Q: What does PBEsol give for YCo3Ir2 [P6/mmm, no. 191] (remark: doubtful: the cell and its end members may not have kept one structure)?
A: The energy of mixing ΔE_mix (reference states: YCo5 and YIr5, both in space group P6/mmm) is 12.10 meV per atom.